At the AM05 level, Ruddlesden–Popper Sr4Ti3O10 (biaxially strained by -1% in the (001) plane) shows an average volume per atom of 12.4 Å³ per atom.
According to DFT-r2SCAN, SrMgZn2Ge2 [P-3m1] has an average volume per atom of 20.8 Å³ per atom.
According to r2SCAN+SOC, Ba4Cd2Bi3As [Cm] has an average volume per atom of 38.5 Å³ per atom.
According to OFR2, Sr4CaCdO6 [C2/m] has an average volume per atom of 15.6 Å³ per atom.